Computed values

Within r²SCAN, KSb2(PO4)(SO4)2 [P-1] is found to have a shortest S–O bond length of 1.45 Å, a shortest P–O bond length of 1.52 Å, a shortest Sb–O bond length of 2.02 Å and a shortest K–O bond length of 2.81 Å.

orthorhombic EuCoO3 was studied in r2SCAN+U, where its shortest Co–O bond length equals 1.93 Å and its shortest Eu–O bond length equals 2.31 Å.

Within r2SCAN+rVV10, YCuTe2 [P3m1, no. 156] is found to have a shortest Cu–Te bond length of 2.58 Å and a shortest Y–Te bond length of 3.02 Å.

Zr2Co [C2/m, no. 12] was studied in r²SCAN, where its shortest Zr–Co bond length equals 2.50 Å.

Within r2SCAN+rVV10, PbHSe [P21/c, no. 14] is found to have a dNN(H–H) of 0.75 Å and a shortest Pb–Se bond length of 2.80 Å.

Within r²SCAN, NaAcOSe [P4/nmm] is found to have a shortest Ac–O bond length of 2.48 Å and a shortest Na–Se bond length of 2.85 Å.

Within r²SCAN, Y2Mg7 [Cmcm, no. 63] is found to have a dNN(Mg–Mg) of 2.92 Å and a shortest Y–Mg bond length of 3.42 Å.

Within r²SCAN, Cu2AlSe3 [Cc, no. 9] is found to have a shortest Cu–Se bond length of 2.37 Å and a shortest Al–Se bond length of 2.38 Å.

Pu2Ti2O5Te2 [I4/mmm, no. 139] was studied in r2SCAN+rVV10, where its shortest Ti–O bond length equals 1.80 Å, its shortest Pu–O bond length equals 2.41 Å and its shortest Pu–Te bond length equals 3.13 Å.

NiRhCuGe [F-43m, no. 216] was studied in r²SCAN, where its shortest Ni–Cu bond length equals 2.52 Å, its shortest Ni–Ge bond length equals 2.52 Å and its shortest Rh–Cu bond length equals 2.52 Å.

Within r²SCAN, GaNb2S4 [Imm2, no. 44] is found to have a shortest Nb–S bond length of 2.47 Å and a shortest Ga–S bond length of 2.80 Å.

Within r2SCAN+rVV10, C14H8Mn2MoN12 [P-1, no. 2] is found to have a shortest N–H bond length of 1.01 Å, a shortest C–H bond length of 1.08 Å, a shortest C–N bond length of 1.16 Å, a shortest Mn–N bond length of 2.02 Å and a shortest Mo–C bond length of 2.11 Å.